DFT results

Calculations on Cs2CuZnCl6 [I4/mmm, no. 139] with r²SCAN+U+rVV10 yield an energy above the convex hull of 30 meV/atom and a density of 3.91 g/cm^3. With r²SCAN, we obtain for AgBS2 [P21] an incompressibility of 35 GPa. With r²SCAN+rVV10, we obtain for BaBi2 [P21/m, no. 11] a real permittivity ε′ at 633 nm of 8.9 and an imaginary permittivity ε″ at 633 nm of 19. With r²SCAN, we obtain for Y2Rh3ZnGa4 [P-4m2, no. 115] a number of 4s electrons per gallium atom in filled states of 1.1, a centre of gravity of the occupied Ga 4s states with respect to the Fermi energy of -7.03 eV, a number of 4p electrons per gallium atom in filled states of 2.3 and a centre of gravity of the occupied Ga 4p states with respect to the Fermi energy of -3.16 eV. With r²SCAN, we obtain for La2Ni4Ga3Ge [P-4m2] a CIE 1976 lightness of 79, a CIELAB red-green coordinate a* of 0.00, a yellowness (b*) of 9 and a chroma C* of 9. Calculations on Ba6AgZn5 [Cmmm, no. 65] with r²SCAN yield an elastic stiffness C11 of 44.0 GPa, an elastic stiffness C12 of 11.0 GPa, an elastic stiffness C13 of 15.5 GPa, an elastic stiffness C22 of 43.3 GPa, an elastic stiffness C23 of 15.4 GPa and an elastic stiffness C33 of 38.0 GPa. With r²SCAN+rVV10, we obtain for AgV4S8 [Pm, no. 6] a d ln μ/d ln V of the magnetic moment μ of 1.69 and a K of 48.8 GPa. With r²SCAN+rVV10, we obtain for AcH2I [P-3m1] an energy above the convex hull of 0.0 meV/atom, a cohesive energy of 3.61 eV per atom, a density of 6.43 g/cm^3 and a ΔEf with SOC of -1.116 eV per atom.